Calculations on SnSi3 (R3m) (+1.5% uniaxial strain along [11-20]) with AM05 (remark: without LO-TO splitting) yield a top optical phonon of 468 cm-1. With WC, we obtain for ZrNbN2 (I41/amd) (+3% biaxial strain in the (001) plane) (remark: doubtful: it includes the strain energy of another functional's geometry) an energy relative to the unstrained cell of 22.80 meV/atom. Calculations on ordered Sc0.75Ga0.25N (P63mc) with LDA (remark: doubtful: it includes the strain energy of another functional's geometry) yield an energy of formation of -1.76 eV/atom. With HSE06, we obtain for a sheet of Sn3PbS2Se2 a computed smallest direct gap of 1.742 eV. With PET-OMat-S (machine-learned potential), we obtain for BaMnSn2 (I4/mmm) a shear modulus (Hill average) of 14.19 GPa, a Young's modulus (Hill average) of 36.99 GPa, a Poisson's ratio (Hill average) of 0.303, a longitudinal speed of sound in a polycrystal of 2.990 km/s, a transverse speed of sound in a polycrystal of 1.589 km/s and an elastic Debye temperature of 167.0 K. Calculations on W3Mn (R-3m) with PBEsol yield a net moment of 0.30 μB/atom. With PBE, we obtain for Ba2ZrTiO6 (P4/mmm) a hole mass (harmonic mean over directions) of 1.258 m_e. With RPBE, we obtain for ZrTiNbN3 (Imm2) (+0.8% biaxial strain in the (001) plane) a density of states within about 0.2 eV of the Fermi level of 0.422 states/eV per atom, an energy relative to the unstrained cell of 2.285 meV/atom and a mean in-plane stress, positive in tension of 3.735 GPa.